DFT results

HSE06 gives a substitutional silver impurity neighboring a hydrogen interstitial defect in diamond cubic silicon (charge -1, spin 1/2, about Cs symmetry, nucleus: Si with 3 Si at 2.31 to 2.32 Å and 1 Ag at 2.36 Å, 4.08 Å from the atom with the most spin) (remark: not fully relaxed) a net spin on the atom (in its Voronoi cell) of 0.007 electrons, a net s spin on the atom (in its PAW sphere) of -0.001 electrons, a net p spin on the atom (in its PAW sphere) of -0.001 electrons and a net d spin on the atom (in its PAW sphere) of 0.003 electrons.
r2SCAN predicts that oxygen trapped by the molybdenum vacancy in Mo-Al compound Mo₃Al (Pm3̄n) (O coordinated by 1 Al and 3 Mo) has a Bader charge of O of -1.36 e and a Bader volume of O of 10.8 Å³.
rev-vdW-DF2 gives P in place of one Ir atom 4.4 Å below the Ir(111) surface (remark: this method missed its lab check on pure metals) a substitution energy (P taken from gaseous PH3 minus 3/2 H2, Ir returned to solid Ir) of 1.04 eV.
PBEsol on r²SCAN+rVV10 geometries predicts that a free-standing (001) film of 6 cation layers cut from polar orthorhombic (Pca21) HfO2 (polar axis c, 1×2 cell, with 1 × (F⁻ added on the positive face and O replaced by F on the negative face) per 52 Å² cell) (remark: not checked against measurements) has an energy of the crystal that it was cut from relative to the bulk monoclinic (P21/c) phase of 60.0 meV per cation and a vacuum level at the polarization's positive face minus that at its negative face of -0.24 eV.
DD-PBE0 predicts that substitutional N on the O site in amorphous In-Ga-O (In:Ga = 1:5) (Ga–O bond distances of 1.87, 1.91 and 1.92 Å at this oxygen site before the defect is introduced) (remark: a learned potential made the glass; not checked against measurements, and a related check on crystals missed; a single hole may be bound too weakly; one site in one model) has an effective correlation energy U of 0.29 eV.
r²SCAN+rVV10 predicts that a C atom (bonded to 3 H and N; 2.0 Å above the adsorbate-free surface's top heavy atom) of intact adsorbed SiMe3(NMe2) on bare β-Si3N4(0001) (coverage 0.67 per nm²) (remark: the surface is metastable, as it has a lower form; at best metastable, as a reacted form is lower) has a bond length C-H of 1.09 Å and a bond length C-N of 1.51 Å.
r²SCAN+rVV10 predicts that Ti(NEtMe)4 adsorbed on hydroxylated α-Al2O3(0001), with 15.3 bridging OH per nm² (non-dissociative adsorption, θ = 0.73 nm⁻²) (remark: not checked against measurements) has an adsorption energy (negative if bound) of -1.03 eV.
r²SCAN+rVV10 gives the band of the symmetric C-H stretch of CH3 bonded to N (the lower in wavenumber of 2 such; 2 modes per cell) at the reacting site after the step Hf(NEtMe)4 → Hf(NEtMe)3* + NEtMe* on bare α-quartz SiO2(0001), closed by siloxane bridges (in-plane cell area of 1.4 nm²) (remark: not checked against measurements; the product may have lower forms) an infrared intensity (per cell, field normal to the surface) of 16 km/mol.
ωB97M-V/C-PCM//B3LYP-D4 gives the aqueous cleavage of the Si-O bond of Si(OH)3-OSO2OH (a cluster model of SiO2 in sulfuric acid) by OH⁻ (3 further explicit waters, etchant at 1 mol/L, associative path) (remark: this method missed its lab check) a Gibbs energy barrier at 25 °C (largest rise from the reactants or any minimum reached first) of 49.2 kJ/mol and a log10 of the Eyring rate per bond in s⁻¹ (25 °C, 1 mol/L of etchant) of 4.2.
r2SCAN predicts that Mg at the Σ7 (321)[1̄11] symmetric tilt grain boundary in bcc Mo (energetically preferred site, 0.93 nm² of boundary area per solute atom) has a shortest Mg-Mo distance from the solute of 2.79 Å, a Bader charge of the Mg solute of 1.56 e and a Voronoi volume of the Mg solute of 19.4 Å³.
HISS predicts that F at an interstitial site in a-In₂O₃ (averaged over sites, Fermi level at E_C, chemical potential from ½F₂) (remark: a learned potential made the glass; not checked against measurements) has a formation energy (charge -1) of -3.45 eV.
HSE06-D3(BJ)//r²SCAN+rVV10 with a ωB97M-V cluster correction gives the reaction SiH3(g) + H* → SiH4(g) (abstraction by a radical) at a surface Ge atom on H-terminated Ge(110) (A = 1.36 nm² per surface cell) (remark: r2SCAN+rVV10 missed its lab check on barriers; no saddle was found; the barrier from the intact adsorbed state is unknown) an overall barrier (largest rise from any state to a later one, desorption included) of 0.19 eV.
LDA predicts that perovskite SrTiO₃:Ba (1 Ba_Sr per 4 f.u.) ((001) film clamped to the lattice of SrVO3, space group Cmm2, pseudocubic axes a ≤ b) (remark: not checked against measurements; for one orientation of the dopants; omits the quantum motion that keeps real SrTiO3 non-polar; includes local shifts around the defects) has a mean polar displacement of Ti along a of 0.000 Å, a mean polar displacement of Ti along b of 0.000 Å and a mean polar displacement of Ti along c of 0.138 Å.
G0W0@r²SCAN + r²SCAN relaxation energies predicts that chromium on the niobium site in zeta-niobium pentoxide (remark: less sure for a partly filled d or f shell; the host's gap is unsure; not converged with the cell's size; not checked against measurements) has a transition level above valence band (+1/0) of 1.64 eV.
harmonic transition-state theory on rev-vdW-DF2 gives *CH₂CH → *CH₂C + *H on the Al/Ir-terminated IrAl(110) facet (remark: this method missed its lab check on barriers) a log10 of the forward rate constant in s⁻¹ (200 °C) of 8.5, a log10 of the forward rate constant in s⁻¹ (300 °C) of 9.3, a log10 of the forward rate constant in s⁻¹ (400 °C) of 9.9 and a log10 of the backward rate constant in s⁻¹ (300 °C, per site at unit coverages) of 7.5.
r2SCAN gives interstitial B in 4H-SiC (P63mc) (net spin 0 μB at charge +3 and 1 μB at charge +2, in a metastable form at charge +2) (remark: such values missed their lab check) a relaxation energy (charge +3, from the geometry of charge +2) of 0.89 eV.
r²SCAN-D4/SMD//B3LYP-D4 gives the aqueous cleavage of the Si-N bond of Si(OH)3-N(SiH3)2 (a cluster model of silicon nitride) by HF2⁻ (3 further explicit waters, etchant at 1 mol/L, an alternative to the lowest path found, associative path) (remark: this method missed its lab check; ωB97M-V's Si-N barriers are far below those from measured etch rates) a Gibbs energy barrier at 25 °C (largest rise from the reactants or any minimum reached first) of 65.0 kJ/mol.
PW6B95-D3(BJ)//ωB97X-D3(BJ) predicts that the gas-phase reaction WF₆ + N₂H₄ → W(NH₂NH)F₅ + HF (remark: the same calculation in ωB97M-V missed its lab check on activation energies) has an activation enthalpy at 298 K (from separated reactants, singlet path) of 67.5 kJ/mol.
LDA gives an antiparallel bilayer of MoSe2 on WSe2 in AbA CbC stacking (sites lettered from the bottom, anions in capitals, strained to a common lattice, doped by two symmetric gates, carriers at 300 K, atoms held fixed) (remark: not checked against measurements; rough if the carriers fill a light pocket) a Fermi level minus the valence band maximum with 3×10¹³ holes per cm² of -27 meV, a Fermi level minus the valence band maximum with 1×10¹³ holes per cm² of 16 meV, a Fermi level minus the valence band maximum with 0.3×10¹³ holes per cm² of 52 meV, a Fermi level minus the conduction band minimum with 0.3×10¹³ electrons per cm² of -70 meV, a Fermi level minus the conduction band minimum with 1×10¹³ electrons per cm² of -36 meV and a Fermi level minus the conduction band minimum with 3×10¹³ electrons per cm² of -2 meV.
HSE06 ΔSCF on r²SCAN+rVV10 geometries predicts that a C atom (in C2H6Ga; bonded to 3 H and Ga; C-Ga 1.96 Å) of reacted GaMe3 (split into C2H6Ga (on O) and CH3 (on Ga)) on bare amorphous InGaZnO4 (coverage 0.86 per nm²) (remark: its lab check passed, but had no case like this; one small patch, and a learned potential made the glass; other products may be lower) has a core-level C 1s binding energy (from the vacuum level of the adsorbate-free surface, calibrated to one measured line) of 289.57 eV.
r²SCAN+rVV10 predicts that single vanadium atom on free-standing graphene with a divacancy whose 4 rim atoms alternate N, O, N, ... (where the adatom comes to rest) has a Bader charge of V of 1.36 e, a Hirshfeld moment of V of 2.76 μB, a net spin moment of 3 μB, a shortest V-N distance of 1.97 Å and a shortest V-O distance of 2.01 Å.
ωB97M-V//ωB97X-D3(BJ) predicts that the gas-phase dissociation Et2O⁺ → CH3CH2OCH2CH2⁺ (rearranged) + H (parent molecule: diethyl ether) (remark: not checked against measurements) has a dissociation energy at 0 K of 0.71 eV.
r²SCAN+rVV10 gives wurtzite AlN with Mg on 18.8% of the cation sites and compensating vacancies on 6.25% of the N sites (stress-free, one quasi-random Al39Mg9N45 cell) a density of 3.013 g/cm³, an effective polar phonon frequency (perpendicular to c) of 634 cm-1 and an effective polar phonon frequency (along c) of 553 cm-1.
PBE0-D3(BJ) predicts that the gas-phase reaction Si(NMe2)(OH)3 → Si(NMe2)(OH)2 + OH has a Si-O distance to the leaving ligand in the reactant of 1.644 Å, a total Wiberg-Mayer bond order to the leaving ligand of 0.77, a relaxed force constant of the bond that breaks of 462 N/m, a Bader charge on the leaving ligand in the reactant of -0.83 e and an electronic dissociation energy to unrelaxed fragments of 563 kJ/mol.
r²SCAN with semicore states gives an O atom (bonded to 3 In and 1 Zn at 1.95 to 2.29 Å) in amorphous 5:1:3 indium-gallium-zinc oxide (defect-free quenched configuration #1) (remark: such values missed their lab check; a learned potential made the glass) a quadrupole coupling C_Q of ¹⁷O of -2.18 MHz.
r2SCAN predicts that gold on the zinc site in zincite (zinc oxide) has a distance from the Au atom to its nearest neighbour, O (charge +1) of 2.01 Å, a displacement of the Au atom from the lattice site (charge +1) of 0.61 Å, a distance from the Au atom to its nearest neighbour, O (charge 0) of 2.04 Å, a displacement of the Au atom from the lattice site (charge 0) of 0.62 Å, a distance from the Au atom to its nearest neighbour, O (charge -1) of 2.07 Å and a displacement of the Au atom from the lattice site (charge -1) of 0.72 Å.
ωB97M-V//ωB97X-D3(BJ) predicts that the gas-phase dissociative ionization e⁻ + AlH(iBu) → AlH⁺ + iBu + 2 e⁻ (remark: not checked against measurements) has a thermochemical threshold energy at 0 K of 9.86 eV.
r2SCAN gives an O atom (neighbours Ga at 1.87 Å (which has 4 O), Ga at 1.89 Å (4 O), Ga at 2.14 Å (5 O); 2.82 Å from the defect) at an O vacancy (charge +1; the missing O was bonded to 3 Ga; nearest metals Ga at 1.7 Å, Ga at 2.0 Å, Ga at 2.3 Å, Ga at 3.1 Å and Ga at 3.6 Å) in amorphous-phase Ga₂O₃ (remark: not checked against measurements; a learned potential made the glass; this form is never the stable one in HSE06) an isotropic ¹⁷O hyperfine coupling of -71.8 MHz, a principal ¹⁷O hyperfine value (smallest in size) of -60.2 MHz, a principal ¹⁷O hyperfine value (middle in size) of -61.0 MHz and a principal ¹⁷O hyperfine value (largest in size) of -94.2 MHz.
detailed balance with unit sticking on r²SCAN+rVV10//rev-vdW-DF2 gives C2H4 adsorbed on Si-terminated NiSi2(111) (remark: the same calculation in rev-vdW-DF2 missed its lab check on binding energies) a log10 of the desorption rate constant in s⁻¹ (200 °C) of 3.6, a log10 of the desorption rate constant in s⁻¹ (300 °C) of 5.9 and a log10 of the desorption rate constant in s⁻¹ (400 °C) of 7.4.
r²SCAN+rVV10//rev-vdW-DF2 predicts that dissociation of adsorbed COOH into CO₂* and H* on Si-terminated NbSi₂(101̄2) (remark: the same calculation in rev-vdW-DF2 missed its lab check) has an activation barrier from the adsorbed reactant of 0.86 eV.
LAK on r²SCAN geometries predicts that a Zn atom (bonded to 4 O at 1.89 to 1.99 Å) in non-crystalline Ga-Zn oxide of metal composition Ga:Zn = 2:1 (defect-free quenched configuration #1) (remark: such values missed their lab check; a learned potential made the glass) has a quadrupole coupling C_Q of ⁶⁷Zn of 25.7 MHz.
r²SCAN on r²SCAN+rVV10 geometries predicts that the 180° domain boundary on (101̄0) in wurtzite Al₀.₆₆₇Sc₀.₃₃₃N (zigzag-type IDB*, one random solid-solution snapshot, N = 216 sites) (remark: not checked against measurements) has a wall energy of 163 mJ/m² and a mean barrier for the wall to move one step, held flat of 344 mJ/m².